Calculated properties

According to r²SCAN, an O atom (neighbours Ga at 1.83 Å (which has 4 O), In at 2.12 Å (4 O), In at 2.13 Å (4 O); 2.69 Å from the defect) at an O vacancy (charge 0; the missing O was bonded to 3 In; nearest metals In at 1.4 Å, In at 2.1 Å, In at 2.2 Å, Ga at 3.1 Å and Zn at 3.3 Å) in a-InGaZnO (In:Ga:Zn = 2:3:1) (remark: such values missed their lab check; a learned potential made the glass) has a quadrupole coupling C_Q of ¹⁷O of 5.36 MHz and a field-gradient asymmetry η of 0.60. At the rev-vdW-DF2 level, an ordered monolayer of the phosphonic acid C6H2F5O3P (R-PO(OH)2 → RPO3H* + ½ H2, R = pentafluorophenyl) on bare Rh(111) (3.22 molecules per nm², 2 per cell) (remark: this kind of calculation missed its lab check) shows a monolayer thickness (from the uncoated surface's top atom to the molecules', not counting H) of 8.7 Å. According to r²SCAN+rVV10, the band of the twist of SiH2 bonded to N and O (mixed with the C-C stretch of CH3 bonded to C; one mode per cell) at the reacting site before the step O-SiH2(NHtBu)* + H2O → O-SiH2(OH)* + tBuNH2 (earlier: SiH2(NHtBu)2 binds at O-H and loses NHtBu as tBuNH2) on amorphous InGaZnO₄ with 6.9 OH/nm² (in-plane cell area of 1.2 nm²) (remark: not checked against measurements; one small patch, and a learned potential made the glass) has an infrared intensity (per cell, field normal to the surface) of 0.5 km/mol. At the r²SCAN level, S at an interstitial site in cubic trimolybdenum silicide (Mo₃Si) in Pm-3n (preferred site, S with 1 Si and 4 Mo as neighbors, host Si displaced from regular lattice positions, H₂S as S source and H₂ as by-product) (remark: not checked against measurements) shows a solution energy (without zero-point energy) of 5.88 eV and a solution energy (with zero-point energy) of 5.82 eV. At the ωB97M-V/SMD//B3LYP-D4 level, the reaction of the SiGe model cluster GeH(SiH₃)(OH)-SiH₃ with OH⁻ and N(CH₃)₄⁺ in water that breaks the Ge–Si bond (adduct-free direct pathway, 1 M etchant as a preformed complex, 3 added explicit waters) (remark: this method missed its lab check) shows a Gibbs energy of the reactant complex relative to the separated reactants (25 °C) of 4.8 kJ/mol, a Gibbs energy of the first transition state relative to the separated reactants (Ge-O forms and Ge-Si breaks, 25 °C) of 79.6 kJ/mol, a Gibbs energy of the intermediate relative to the separated reactants (with the bond broken and a new group on the center, 25 °C) of 63.8 kJ/mol, a Gibbs energy of the second transition state relative to the separated reactants (H transfer, 25 °C) of 80.6 kJ/mol and a Gibbs energy of the product complex relative to the separated reactants (25 °C) of -7.7 kJ/mol. At the r²SCAN molecular dynamics level, one impact of a neutral 5 eV H atom on reconstructed F-terminated a-Al₂O₃ surface (incident at 90° to the surface plane, undeflected path 1.32 Å from F and 1.45 Å from Al, respectively 0.7 Å above and 0.5 Å below the highest host atom, depth positive below that atom, target temperature 0 K) (remark: one trajectory, not a mean; a learned potential made the glass) shows a kinetic energy of the slab (at 0.3 fs) of 0.00 eV, a kinetic energy of the slab (at 2.3 fs) of 0.00 eV, a kinetic energy of the slab (at 4.4 fs) of 0.00 eV, a kinetic energy of the slab (at 6.4 fs) of 0.00 eV, a kinetic energy of the slab (at 8.6 fs) of 0.02 eV and a kinetic energy of the slab (at 10.8 fs) of 0.05 eV. At the DD-r²SCAN level, the vacancy-Ca pair (V_O–Ca_Ga) in beta-gallium oxide (O site with 3 Ga neighbours at a mean 1.91 Å and Ga site with 6 O neighbours at a mean 2.00 Å, magnetic moment 1 μ_B at q = +2 and 0 μ_B at q = +1, metastable configuration at q = +2) (remark: the carrier changes its orbital on the way; such barriers missed their lab check, and real ones can be far lower) shows a classical capture barrier from the configuration-coordinate curves (electron capture at charge +2) of 1.72 eV and a Marcus capture barrier (electron capture at charge +2) of 1.90 eV. According to r²SCAN with semicore states, an O atom (bonded to 2 Ga and 2 Zn at 1.84 to 2.16 Å) in amorphous In-Ga-Zn oxide (In:Ga:Zn = 1:3:2) (defect-free, quenched sample 6) (remark: such values missed their lab check; a learned potential made the glass) has a quadrupole coupling C_Q of ¹⁷O of -2.80 MHz. At the RPBE-D3//r²SCAN+rVV10 level, NO adsorbed on H-terminated Ge(100)-(2×1) with one H per dimer atom (non-dissociative adsorption, θ = 0.78 nm⁻²) (remark: not checked against measurements; at best metastable, as a reacted form is lower in r2SCAN+rVV10) shows an adsorption energy (negative if bound) of -0.18 eV. According to binary-encounter-Bethe (BEB) theory on G0W0 levels//ωB97X-D3(BJ), gaseous RuCp(dmpd) (name: (cyclopentadienyl)(2,4-dimethylpentadienyl)ruthenium) (remark: not checked against measurements) has a total electron-impact ionization cross section at 8 eV of 0.278 Å², a total electron-impact ionization cross section at 10 eV of 1.99 Å², a total electron-impact ionization cross section at 12 eV of 4.27 Å², a total electron-impact ionization cross section at 15 eV of 8.72 Å², a total electron-impact ionization cross section at 20 eV of 17.1 Å² and a total electron-impact ionization cross section at 30 eV of 28.8 Å². According to PBEsol, Hf₀.₅Zr₀.₅O₂ + 6.25 at.% La + 6.25 at.% P (cation basis), orthorhombic Pbca, antipolar (zero stress, one Hf₁₄Zr₁₄La₂P₂O₆₄ special quasirandom structure (SQS)) (remark: not checked against measurements) has a shortest edge of the pseudocubic cell of 5.109 Å, a middle edge of the pseudocubic cell of 5.110 Å and a longest edge of the pseudocubic cell of 5.245 Å. At the ωB97M-V//r²SCAN+rVV10 level, the reaction N2H4 → NHNH2* + H* (dissociative adsorption) on bare InP(110) surface (A = 1.47 nm² per surface cell) (remark: not checked against measurements) shows an adsorption energy before reaction (negative if bound) of -1.33 eV, a reaction energy (from the separated reactants to the product) of -0.65 eV and a reaction energy (from the separated reactants to the product, at the best site found) of -0.73 eV.